Si dangling bond (backed by three C) with added F near the interface of nitrided SiO2 on the polar faces of 4H-SiC, 0.7 Å into the 4H-SiC from interface 1, the Si face, (0001), of 4H-SiC against nitrided SiO2 / HSE06 hybrid DFT (remark: one site in one model; the site was built around H, so may be tight; a lower structure may be missing; not checked against measurements) / binding energy (positive if bound) relative to interstitial F 7.3 Å into the 4H-SiC (Fermi level at the VBM of 4H-SiC): 4.70 eV / binding energy (positive if bound) relative to interstitial F 7.3 Å into the 4H-SiC (Fermi level at mid-gap of 4H-SiC): 6.74 eV / binding energy (positive if bound) relative to interstitial F 7.3 Å into the 4H-SiC (Fermi level at the CBM of 4H-SiC): 4.87 eV